Simulation summary

r²SCAN+rVV10 run on PbEuSe2 [R-3m, no. 166] (remark: the magnetic order is undecided) finished: highest magnetic moment on any atom = 6.85 Bohr magnetons, saturation magnetisation μ_0M_s = 0.70 T, energetic preference for ferromagnetism over the lowest-lying alternative ordering = 1 meV per magnetic atom